Mn5FeCo6 in Cmmm, No. 65, Vac_Mn^{×} center (site 1 of 3), vs. pure elements, 36 atoms/cell by PET-OMat-S (machine-learned potential) => formation energy 2.36 eV
TiNbAu in P4/nmm, neutral Au-on-Nb antisite, 24-atom cell, from the pure elements by HSE06 hybrid DFT (remark: doubtful: it includes the strain energy of another functional's geometry) => formation energy -0.34 eV